Relaxed structures from a DFT study of Be on Ga's site at the perfect screw dislocation in GaAs (F-43m)

They can include metastable forms and reference structures, such as a clean host or a free molecule. Learned potentials proposed many of the starting structures, and made any amorphous part.

The defect in the dipole's cell (As288BeGa287, charge -1), relaxed in r2SCAN:
576
Lattice="21.2493 -19.6576 2.0034 20.655 19.6576 -2.0062 0 0 16.0337" pbc="T T T"
Ga 30.107 10.23 -0.974
As 27.776 9.463 -0.759
Ga 13.84 6.893 -0.675
As 13.843 9.346 -0.743
As 25.467 6.181 -0.567
Ga 16.157 10.181 -0.595
Ga 23.126 10.26 -0.569
As 16.153 12.635 -0.557
Ga 25.431 13.557 -0.594
As 18.512 6.124 -0.504
Ga 20.825 6.964 -0.488
As 20.812 9.42 -0.529
As 23.115 12.718 -0.507
Ga 18.461 13.477 -0.471
Ga 18.544 3.671 -0.36
As 18.437 15.93 -0.323
Ga 20.736 16.785 -0.294
Ga 40.723 0.402 0.027
Be 29.947 0.603 -0.009
As 20.658 19.234 -0.029
Ga 5.787 0.485 0.112
As 25.725 -3.629 0.383
Ga 14.123 -2.954 0.381
As 5.686 2.925 0.384
Ga 35.961 3.603 0.433
Ga 28.04 -2.742 0.467
As 33.657 2.734 0.605
Ga 8.002 3.7 0.619
As 11.853 -3.882 0.692
As 8.008 6.166 0.732
As 30.402 -6.938 0.837
Ga 11.81 -6.298 0.772
Ga 31.284 6.944 0.901
As 10.334 9.406 0.983
As 31.29 9.406 0.98
As 9.46 -6.971 1.118
Ga 10.329 6.946 1.062
Ga 32.708 -6.13 1.201
As 28.944 6.227 1.198
Ga 12.665 10.182 1.212
As 32.688 -3.651 1.295
As 12.727 2.786 1.331
Ga 28.966 3.794 1.256
Ga 26.619 10.275 1.29
As 15.018 6.093 1.376
Ga 24.307 6.996 1.446
As 17.325 9.38 1.427
As 24.297 9.454 1.419
As 26.617 12.739 1.362
Ga 14.977 13.456 1.432
Ga 7.04 -2.767 1.527
Ga 15.032 3.635 1.521
As 21.993 6.155 1.524
Ga 17.334 6.924 1.477
Ga 19.638 10.218 1.476
As 19.625 12.673 1.528
Ga 21.934 13.515 1.523
As 4.739 -3.64 1.585
Ga 35.02 -2.919 1.586
As 26.663 2.908 1.572
As 10.712 -0.567 1.659
As 19.713 2.851 1.681
Ga 22.019 3.698 1.664
As 21.898 15.968 1.682
As 34.872 -0.477 1.904
Ga 12.946 0.371 1.917
Ga 26.651 0.437 1.9
As 17.506 -0.452 2.024
As 24.369 -0.39 1.974
Ga 2.279 0.44 2.005
Ga 19.802 0.404 1.969
Ga 37.197 0.372 2.006
As 6.956 -0.331 2.096
As 20.002 -16.805 2.294
Ga 22.304 -15.951 2.308
As 22.202 -3.687 2.283
Ga 17.572 -2.903 2.273
Ga 24.507 -2.829 2.318
As 22.281 -13.497 2.444
As 19.923 -6.986 2.44
Ga 22.234 -6.139 2.442
As 15.27 -3.752 2.402
As 37.158 2.814 2.388
Ga 4.531 3.734 2.406
Ga 17.617 -12.746 2.491
Ga 24.592 -12.657 2.516
As 17.617 -10.286 2.542
As 24.593 -10.199 2.545
Ga 19.93 -9.443 2.49
Ga 15.278 -6.206 2.538
As 15.303 -13.588 2.591
As 26.913 -6.897 2.601
As 29.274 -3.615 2.603
Ga 10.611 -2.914 2.612
Ga 30.086 0.519 2.619
Ga 26.906 -9.351 2.676
As 9.175 3.016 2.721
Ga 32.446 3.616 2.737
Ga 12.962 -9.481 2.758
As 12.968 -7.029 2.772
Ga 29.242 -6.077 2.782
As 32.47 6.089 2.833
Ga 30.112 10.242 3.036
Ga 9.075 0.61 3.067
As 11.522 6.112 3.136
As 33.916 -7.025 3.201
Ga 8.289 -6.101 3.187
As 30.116 2.931 3.201
Ga 11.524 3.645 3.229
Ga 13.841 6.922 3.337
Ga 27.792 6.99 3.261
As 13.831 9.383 3.269
As 27.786 9.452 3.262
As 8.314 -3.629 3.361
Ga 31.565 -2.871 3.361
As 25.47 6.187 3.444
Ga 16.152 10.193 3.414
Ga 23.123 10.252 3.44
Ga 25.427 13.548 3.407
As 18.505 6.113 3.504
Ga 20.819 6.956 3.518
As 20.809 9.413 3.478
As 16.142 12.649 3.45
As 23.113 12.709 3.499
Ga 18.453 13.486 3.539
As 36.215 -3.75 3.571
Ga 3.542 -2.833 3.649
As 16.219 2.812 3.585
Ga 18.532 3.657 3.649
Ga 25.496 3.73 3.558
Ga 38.514 -2.903 3.698
As 23.19 2.888 3.686
As 18.422 15.941 3.689
Ga 20.723 16.792 3.719
As 38.446 -0.452 3.947
As 27.968 -0.315 3.874
As 3.384 -0.393 3.991
As 20.972 -0.421 3.994
Ga 16.267 0.372 3.966
Ga 23.257 0.437 3.96
Ga 40.738 0.402 4.002
As 20.631 19.241 3.995
As 13.938 -0.482 4.069
Ga 33.86 0.342 4.06
Ga 5.651 0.441 4.076
As 23.478 -16.769 4.287
Ga 18.814 -16.001 4.329
As 18.74 -3.725 4.291
Ga 21.042 -2.87 4.259
As 31.607 -0.535 4.288
Ga 18.761 -6.179 4.438
As 25.695 -3.636 4.385
Ga 14.078 -2.927 4.388
Ga 27.992 -2.739 4.427
As 5.707 2.91 4.394
As 18.795 -13.543 4.473
As 25.76 -13.47 4.527
Ga 21.107 -12.697 4.457
As 21.102 -10.24 4.496
Ga 23.417 -9.396 4.532
As 16.452 -7.022 4.527
As 23.411 -6.94 4.471
Ga 35.965 3.625 4.457
Ga 14.134 -12.77 4.642
Ga 16.453 -9.478 4.563
Ga 25.727 -6.091 4.56
As 33.665 2.773 4.638
Ga 28.073 -12.647 4.697
As 14.142 -10.315 4.711
As 28.076 -10.196 4.703
As 11.744 -3.663 4.678
Ga 7.996 3.837 4.679
As 30.412 -6.96 4.85
Ga 11.758 -6.149 4.772
As 7.986 6.259 4.756
Ga 30.402 -9.412 4.934
Ga 31.28 6.927 4.9
As 10.338 9.418 4.993
As 31.287 9.393 4.982
As 9.451 -6.949 5.134
Ga 10.333 6.961 5.069
Ga 32.762 -6.283 5.202
As 28.966 6.134 5.221
As 32.8 -3.871 5.279
Ga 28.975 3.653 5.306
Ga 12.664 10.191 5.255
Ga 26.608 10.281 5.291
As 12.721 2.737 5.369
As 15.012 6.076 5.38
As 17.323 9.376 5.431
As 24.294 9.448 5.428
As 26.601 12.736 5.372
Ga 7.059 -2.81 5.501
Ga 15.03 3.611 5.537
As 21.989 6.155 5.531
Ga 17.33 6.917 5.484
Ga 24.302 6.99 5.455
Ga 19.638 10.217 5.482
As 19.629 12.675 5.531
Ga 14.979 13.45 5.456
Ga 21.941 13.519 5.527
As 4.745 -3.656 5.584
Ga 35.066 -2.952 5.596
As 26.647 2.914 5.577
Ga 9.039 0.557 5.673
As 19.713 2.851 5.685
Ga 22.019 3.7 5.666
As 21.909 15.976 5.682
Ga 26.764 0.469 5.841
As 35.126 -0.505 5.939
Ga 19.788 0.401 5.943
As 17.503 -0.46 5.969
As 6.831 -0.388 6.026
As 24.449 -0.379 5.984
Ga 37.366 0.373 6.019
Ga 12.852 0.33 6.132
Ga 2.271 0.44 6.05
As 20.001 -16.808 6.295
Ga 22.303 -15.959 6.31
As 22.212 -3.68 6.3
Ga 17.563 -2.908 6.267
Ga 24.517 -2.821 6.334
As 22.283 -13.503 6.45
As 15.263 -3.761 6.383
As 37.187 2.81 6.388
Ga 4.527 3.732 6.388
Ga 17.622 -12.737 6.503
Ga 24.594 -12.66 6.525
Ga 19.933 -9.437 6.502
As 19.927 -6.981 6.453
Ga 15.276 -6.215 6.532
Ga 22.24 -6.135 6.454
As 15.31 -13.572 6.611
As 17.62 -10.278 6.555
As 24.588 -10.205 6.552
As 26.901 -6.923 6.604
As 29.225 -3.643 6.579
Ga 12.957 -9.487 6.731
Ga 26.907 -9.379 6.679
As 12.958 -7.03 6.719
As 9.169 2.872 6.653
Ga 29.222 -6.096 6.778
Ga 10.61 -3.015 6.825
Ga 32.428 3.628 6.777
As 32.456 6.098 6.848
As 31.654 -0.586 6.921
Ga 30.107 10.228 7.041
As 10.697 -0.589 7.082
As 11.507 6.105 7.139
Ga 8.268 -6.11 7.207
Ga 31.563 -3.004 7.17
Ga 11.479 3.643 7.205
Ga 27.781 7.004 7.233
As 33.911 -7.016 7.273
As 30.12 2.852 7.32
Ga 13.839 6.893 7.342
As 13.842 9.347 7.275
As 27.778 9.455 7.254
As 8.271 -3.651 7.401
As 25.47 6.176 7.448
Ga 16.156 10.18 7.423
Ga 23.127 10.26 7.447
Ga 25.431 13.555 7.421
As 18.513 6.124 7.513
Ga 20.825 6.963 7.528
As 20.812 9.42 7.487
As 16.153 12.635 7.46
As 23.115 12.718 7.51
Ga 18.461 13.477 7.546
As 36.212 -3.757 7.61
Ga 3.558 -2.825 7.65
As 16.243 2.818 7.601
Ga 25.493 3.718 7.591
Ga 38.508 -2.906 7.724
As 23.182 2.887 7.691
Ga 18.544 3.67 7.656
As 18.437 15.931 7.695
Ga 20.735 16.785 7.723
Ga 33.791 0.316 7.876
Ga 23.237 0.435 7.937
As 38.443 -0.459 8.021
As 3.482 -0.381 8.005
As 20.938 -0.418 7.99
As 27.791 -0.387 7.965
Ga 16.433 0.381 7.97
Ga 40.723 0.402 8.044
As 20.656 19.234 7.99
As 14.19 -0.503 8.056
Ga 5.786 0.485 8.129
As 23.47 -16.766 8.299
Ga 18.828 -15.991 8.337
As 18.723 -3.72 8.297
Ga 21.027 -2.867 8.263
Ga 30.007 0.541 8.338
Ga 18.751 -6.175 8.446
As 25.702 -3.653 8.399
Ga 14.123 -2.954 8.397
As 5.686 2.925 8.401
Ga 35.971 3.604 8.449
As 18.804 -13.538 8.48
As 25.762 -13.469 8.538
Ga 21.113 -12.696 8.462
As 21.106 -10.241 8.504
Ga 23.419 -9.399 8.542
As 16.439 -7.015 8.537
As 23.411 -6.945 8.482
Ga 28.019 -2.804 8.483
Ga 16.443 -9.473 8.573
Ga 25.726 -6.105 8.568
As 33.668 2.731 8.621
Ga 8.002 3.7 8.636
Ga 14.124 -12.753 8.653
Ga 28.069 -12.626 8.742
As 14.122 -10.287 8.72
As 28.076 -10.177 8.729
As 11.854 -3.882 8.708
As 8.008 6.166 8.749
Ga 11.81 -6.299 8.788
Ga 30.409 -9.402 8.947
As 30.403 -6.94 8.855
Ga 31.287 6.948 8.918
As 10.334 9.406 9.001
As 31.291 9.409 8.997
As 9.46 -6.972 9.134
Ga 10.329 6.945 9.08
Ga 32.711 -6.139 9.224
As 28.941 6.247 9.224
Ga 12.665 10.181 9.231
As 32.693 -3.659 9.321
As 12.727 2.786 9.347
Ga 28.957 3.823 9.295
Ga 26.619 10.273 9.302
As 15.018 6.093 9.392
As 17.325 9.379 9.444
As 24.298 9.451 9.435
As 26.617 12.737 9.377
Ga 7.04 -2.767 9.543
Ga 15.032 3.635 9.538
As 21.995 6.154 9.54
Ga 17.334 6.923 9.493
Ga 24.309 6.993 9.461
Ga 19.639 10.217 9.493
As 19.625 12.673 9.544
Ga 14.979 13.452 9.451
Ga 21.935 13.515 9.539
As 4.739 -3.641 9.601
Ga 35.026 -2.925 9.607
As 26.665 2.904 9.591
As 10.712 -0.567 9.676
As 19.715 2.851 9.697
Ga 22.021 3.697 9.681
As 21.898 15.968 9.698
As 34.887 -0.483 9.937
Ga 12.947 0.37 9.934
Ga 26.615 0.435 9.919
As 17.508 -0.452 10.041
As 24.344 -0.395 9.999
Ga 2.278 0.44 10.023
Ga 19.804 0.403 9.988
Ga 37.209 0.372 10.029
As 6.956 -0.331 10.112
As 20.002 -16.805 10.309
Ga 22.304 -15.951 10.324
As 22.198 -3.69 10.302
Ga 17.573 -2.903 10.29
Ga 24.502 -2.835 10.339
As 15.27 -3.751 10.419
As 37.163 2.814 10.406
Ga 4.53 3.734 10.423
As 22.281 -13.497 10.46
Ga 17.62 -12.745 10.508
Ga 24.592 -12.658 10.533
Ga 19.93 -9.444 10.507
As 19.921 -6.987 10.457
Ga 22.232 -6.142 10.46
As 15.306 -13.586 10.607
As 17.617 -10.286 10.559
As 24.592 -10.2 10.562
As 26.911 -6.899 10.62
Ga 15.279 -6.205 10.555
As 29.268 -3.618 10.627
Ga 10.612 -2.914 10.628
Ga 26.906 -9.353 10.694
As 9.175 3.015 10.738
Ga 12.964 -9.479 10.775
As 12.969 -7.028 10.789
Ga 29.243 -6.085 10.801
Ga 32.473 3.629 10.759
Ga 30.031 0.605 10.933
As 32.474 6.099 10.852
Ga 9.075 0.61 11.083
Ga 30.112 10.244 11.053
As 33.916 -7.026 11.225
Ga 8.289 -6.102 11.202
Ga 11.524 3.644 11.246
As 11.522 6.111 11.153
As 30.124 3.014 11.263
Ga 27.784 7.003 11.285
As 13.832 9.381 11.287
As 27.784 9.461 11.282
As 8.314 -3.63 11.377
Ga 31.564 -2.894 11.388
Ga 13.842 6.921 11.354
Ga 16.153 10.191 11.431
Ga 25.428 13.547 11.422
As 18.506 6.113 11.52
As 25.469 6.184 11.461
Ga 20.82 6.956 11.535
As 20.81 9.412 11.494
Ga 23.124 10.251 11.455
As 16.144 12.647 11.468
As 23.114 12.708 11.515
As 36.217 -3.753 11.593
As 16.219 2.811 11.602
Ga 25.498 3.726 11.585
Ga 18.455 13.485 11.556
Ga 38.516 -2.904 11.717
Ga 3.543 -2.833 11.665
As 23.19 2.888 11.705
Ga 18.532 3.656 11.666
As 18.424 15.94 11.707
Ga 20.724 16.792 11.736
As 27.907 -0.322 11.91
As 38.445 -0.453 11.974
As 3.384 -0.393 12.008
As 20.97 -0.421 12.017
Ga 16.267 0.372 11.983
Ga 23.254 0.439 11.992
Ga 40.737 0.402 12.023
As 20.633 19.241 12.013
As 13.938 -0.481 12.085
Ga 5.651 0.441 12.093
Ga 33.883 0.362 12.087
As 23.477 -16.769 12.304
Ga 18.818 -16 12.346
As 18.74 -3.725 12.309
Ga 21.042 -2.87 12.279
As 25.693 -3.633 12.406
Ga 14.078 -2.926 12.405
As 31.651 -0.561 12.366
As 5.707 2.91 12.411
As 18.797 -13.542 12.491
As 25.76 -13.47 12.544
Ga 21.109 -12.696 12.474
As 21.103 -10.239 12.514
Ga 23.418 -9.395 12.549
As 16.453 -7.021 12.544
As 23.411 -6.938 12.489
Ga 18.762 -6.179 12.456
Ga 27.997 -2.757 12.465
Ga 35.972 3.627 12.475
Ga 16.454 -9.477 12.58
Ga 25.727 -6.09 12.578
Ga 14.14 -12.766 12.658
Ga 28.073 -12.648 12.715
As 14.144 -10.312 12.728
As 28.075 -10.196 12.721
As 11.744 -3.662 12.695
As 33.671 2.78 12.665
Ga 7.996 3.837 12.696
Ga 11.759 -6.148 12.789
As 7.986 6.258 12.773
As 30.41 -6.96 12.87
Ga 31.28 6.934 12.924
Ga 30.402 -9.413 12.952
As 10.338 9.417 13.01
As 31.287 9.397 13
Ga 10.333 6.96 13.086
As 9.451 -6.947 13.151
Ga 32.76 -6.281 13.224
As 28.961 6.158 13.248
As 32.796 -3.866 13.312
Ga 12.665 10.19 13.271
Ga 26.606 10.286 13.311
As 12.721 2.736 13.385
Ga 28.97 3.691 13.382
As 15.013 6.075 13.397
As 17.324 9.376 13.448
As 24.293 9.449 13.445
As 26.6 12.739 13.39
Ga 7.06 -2.81 13.517
As 21.988 6.156 13.548
Ga 17.33 6.917 13.501
Ga 24.301 6.991 13.473
Ga 19.639 10.216 13.498
As 19.63 12.674 13.547
Ga 14.979 13.45 13.472
Ga 21.942 13.519 13.543
As 4.746 -3.656 13.6
Ga 35.067 -2.951 13.614
As 26.648 2.916 13.604
Ga 15.03 3.61 13.553
Ga 9.04 0.557 13.69
As 19.712 2.851 13.702
Ga 22.017 3.701 13.685
As 21.911 15.975 13.698
Ga 26.779 0.474 13.936
As 17.501 -0.459 13.988
As 35.112 -0.506 13.973
As 6.831 -0.388 14.042
As 24.458 -0.374 14.011
Ga 19.785 0.401 13.964
Ga 37.356 0.373 14.045
Ga 12.852 0.33 14.149
Ga 2.273 0.44 14.067
As 20.002 -16.807 14.314
Ga 22.304 -15.959 14.328
As 22.215 -3.677 14.319
Ga 17.562 -2.908 14.284
As 15.262 -3.76 14.4
Ga 24.521 -2.815 14.361
As 37.187 2.81 14.409
Ga 4.527 3.732 14.405
As 22.284 -13.503 14.467
Ga 17.624 -12.735 14.521
Ga 24.594 -12.659 14.542
Ga 19.935 -9.436 14.52
As 19.929 -6.979 14.471
Ga 15.276 -6.215 14.55
Ga 22.242 -6.132 14.473
As 15.311 -13.57 14.629
As 17.622 -10.277 14.573
As 24.588 -10.204 14.569
As 26.9 -6.921 14.621
As 29.221 -3.641 14.603
Ga 12.958 -9.485 14.749
Ga 26.906 -9.377 14.697
As 12.959 -7.028 14.736
As 9.169 2.872 14.67
Ga 29.218 -6.094 14.797
Ga 10.609 -3.014 14.842
Ga 32.39 3.616 14.806
As 32.451 6.089 14.866
As 31.551 -0.536 14.97
As 10.696 -0.588 15.099
Ga 8.268 -6.109 15.224
Ga 31.552 -2.965 15.187
Ga 11.479 3.643 15.221
As 11.507 6.105 15.156
As 33.911 -7.017 15.291
As 30.109 2.773 15.328
Ga 27.777 7.014 15.261
As 8.271 -3.65 15.418
As 36.211 -3.757 15.627
As 16.243 2.818 15.618
Ga 25.489 3.723 15.613
Ga 38.508 -2.907 15.74
Ga 3.559 -2.826 15.666
As 23.179 2.888 15.709
Ga 33.736 0.32 15.887
As 38.443 -0.46 16.04
As 3.484 -0.381 16.021
As 20.939 -0.417 16.008
As 27.931 -0.309 16.012
Ga 16.43 0.381 15.987
Ga 23.239 0.436 15.96
As 14.188 -0.503 16.073
As 23.471 -16.766 16.317
As 18.723 -3.72 16.314
Ga 21.027 -2.866 16.281
Ga 18.828 -15.991 16.356
As 18.805 -13.537 16.498
Ga 21.114 -12.693 16.48
As 21.109 -10.237 16.521
As 23.42 -6.936 16.499
Ga 18.751 -6.175 16.463
As 25.762 -13.469 16.555
Ga 16.441 -9.475 16.59
Ga 23.422 -9.392 16.559
As 16.438 -7.016 16.554
Ga 25.736 -6.085 16.585
Ga 14.119 -12.758 16.671
As 14.12 -10.291 16.737
As 28.076 -10.177 16.746
Ga 28.07 -12.626 16.758
Ga 30.409 -9.4 16.963
